DFT results

r2SCAN+rVV10 run on α-cristobalite SiO2(101) with 4.9 single silanols per nm², reaction O-Sn(NMe2)3* + H2 → O-SnH(NMe2)2* + HNMe2 (co-reactant's ligand exchange; following O-H* + Sn(NMe2)4 → O-Sn(NMe2)3* + HNMe2; the grafted Sn is bonded to one O of the surface), 1.63 nm² cell (remark: not checked against measurements) finished: initial-state adsorption energy ΔE_ads (negative if energetically favourable) = -0.10 eV, ΔE_rxn (separated reactants → separated products) = -0.01 eV, reaction energy ΔE from non-interacting reactants to adsorbed products, desorption not included = -0.67 eV, energy of desorption of the volatile reaction product = 0.66 eV
PBEsol + non-self-consistent spin-orbit coupling on rescaled r2SCAN geometries run on Ta2N (space group P-3m1), free-standing 0.47 nm thick (01-11) film, 6 atomic layers, both faces Ta-terminated and cut 0.18 Å above the next N layer, 300 K, current along [11-2-3] (remark: not checked against measurements; very sensitive to the Fermi level) finished: ballistic conductance per width G/W at -0.2 eV relative to the Fermi level = 2.18 G₀/nm, ballistic conductance per width G/W at -0.1 eV relative to the Fermi level = 2.44 G₀/nm, ballistic conductance per width G/W at +0.1 eV relative to the Fermi level = 5.42 G₀/nm, ballistic conductance per width G/W at +0.2 eV relative to the Fermi level = 5.98 G₀/nm
RPBE//rev-vdW-DF2 run on CH(CH2CH3)CH2CH2CH2CH2 ring adsorbed on Al/Ru-terminated RuAl(110) (remark: the same calculation in rev-vdW-DF2 missed its lab check) finished: ΔE_ads (negative for stable adsorption) = 0.25 eV, formation energy ΔEf with respect to gaseous CH4 and H2 = 5.92 eV
DD-PBE0 run on Cl on O's site in amorphous In-Ga oxide (In:Ga = 1:5), at an O site originally bonded to Ga at 1.87 Å, Ga at 1.89 Å, In at 2.13 Å (remark: a learned potential made the glass; not checked against measurements; one site in one model; includes a lasting rearrangement of the glass) finished: Fermi level, counted upwards from the conduction band minimum, at which the ion takes two electrons and parts into a neutral O vacancy and a distant ion (charge +1) = -0.15 eV
HSE06 hybrid DFT run on ZnGaInO4 (space group P2/m), pair made of a vacancy on the indium sublattice and silicon at the gallium position (V_In–Si_Ga), with its cations ordered, on the In site with 6 O neighbours at a mean 2.19 Å, net spin 1 μB at charge -1 and 0 μB at charge -2 (remark: from an extrapolated curve; such values missed their lab check) finished: Franck–Condon relaxation energy in charge state -1 after a vertical transition from charge state -2 = 1.04 eV, SHR in charge state -1, from the geometry of charge state -2 = 33
RPBE on r2SCAN geometries run on AlRh (space group Pm-3m), manganese at the rhodium position (Mn_Rh) (remark: not checked against measurements) finished: dissolution energy of Mn with elemental bulk Mn and Rh as reference states = 1.56 eV
r2SCAN meta-GGA run on amorphous In-Ga-O with In:Ga = 1:1, Ga atom (bonded to 4 O; to 5 O without the defect; 3.98 Å from the defect) at an O vacancy with one H 3.0 Å away (charge +1; as H on metal; the missing O was bonded to 2 In and 2 Ga; the metals nearest to the vacant site are In at 2.2 Å, Ga at 2.4 Å, Ga at 2.4 Å, In at 2.8 Å and Ga at 3.4 Å) (remark: such values missed their lab check; a learned potential made the glass) finished: ⁷¹Ga NMR quadrupolar coupling parameter C_Q = -23.6 MHz, EFG asymmetry parameter η = 0.40
r2SCAN ΔSCF on r2SCAN+rVV10 geometries run on hydroxylated (0001) surface of α-Al2O3 with a bridging OH density of 15.3 nm⁻², C atom (in C4H10O2Sb; bonded to 2 H, O and C; one of 2 alike) of the adsorbed product of the step O-H* + Sb(OEt)3 → O-Sb(OEt)2* + EtOH, coverage 0.73 per nm² (remark: not checked against measurements; the product may have lower forms) finished: initial-state part of the C 1s shift (relative to C bonded to 2 H, O and C in gaseous Sb(OEt)3) = -0.63 eV
r2SCAN+rVV10 run on bridged organosilica glass (SiCOH) with 25% CH2 and 75% O bridges (simulated as Si32C16O48H32), one H2 molecule, at one cell's bottleneck, in a ring of 8 Si, 2 C and 6 O atoms, centred 2.17 Å from the nearest atom of the undisturbed glass, closest contact H to H 2.06 Å (remark: not checked against measurements; the glass is a bond-switching model) finished: permeation activation energy EP (maximum along the most favorable pathway through the glass, measured from the free gas) = 0.32 eV, overall diffusion barrier along the optimal minimum-energy path (MEP) through the glass, referenced to the lowest-energy site = 0.45 eV, zero-point energy (ZPE) correction to the energy barrier for permeation = 0.12 eV
PBEsol (partly with r2SCAN force constants) + T-matrix and Boltzmann transport run on 3C-GaP, arsenic at an interstitial site (As_i), charge -1, no free-carrier scattering, 1e20 defects/cm³ (remark: the same calculation in r2SCAN missed its lab check on dopants that give free carriers; the defect's scattering is probably a little low; from a small supercell, whose images affect the defect strongly) finished: κ_lat at 300 K with defect-induced IFC changes alone (defect mass set to zero) = 22.1 W/m·K
r2SCAN molecular dynamics run on MoS2, recoil event initiated on the sulfur sublattice, 2H polytype, bonded to 3 Mo, 150-atom cell at 0 K, at r2SCAN+rVV10's lattice, kicked along [-1 0.04 0.96 0.42], 4° from pointing at a bonded neighbour, on a line that passes 0.2 Å from the Mo atom 2.4 Å ahead (remark: not checked against measurements) finished: stored energy of the relaxed damage for a recoil energy of 24.8 eV = 6.05 eV
DD-PBE0 on HSE06 geometries run on MgO (space group Fm-3m), Ti on Mg's site next to a vacancy of O, charge +1, spin 1/2, about C2v symmetry, nucleus: O with 6 Mg at 2.07 to 2.11 Å, 4.67 Å from the atom with the most spin, mean of 2 alike finished: ¹⁷O hyperfine coupling (Axx + Ayy + Azz)/3 = 2.47 MHz, anisotropic ¹⁷O hyperfine coupling constant b (A∥ = a + 2b) = 0.22 MHz, quadrupolar coupling constant χ of oxygen-17 = -0.27 MHz, Voronoi atomic spin population ρ = -0.002 electrons